{"formula": "CoRbF3", "sg": "P4/mmm", "case": "on the lattice of KCoF3", "xc": "hybrid DFT (HSE06)", "net spin moment [μB per atom]": 0.00}
{"formula": "PtCoMnMg", "sg": "P-42m", "case": "+1% biaxial strain in the (100) plane", "xc": "hybrid DFT (HSE06)", "net spin moment [μB per atom]": 1.52}